{"compound": "VRu3Te6", "space_group": "R-3, rhombohedral", "method": "GGA-PBEsol", "remark": "doubtful: the cell and its end members may not have kept one structure", "enthalpy of mixing ΔH_mix from the R-3 end members Ru2Te3 and V2Te3 [meV atom⁻¹]": -75.94}